| Formula | Symmetry | Method | Mean Bader charge (Mg) [e] | Mean Bader charge (Ga) [e] | Mean Bader charge (Al) [e] |
|---|---|---|---|---|---|
| Mg3Ga3Al | C2/m | r²SCAN | 1.53 | -1.85 | 0.96 |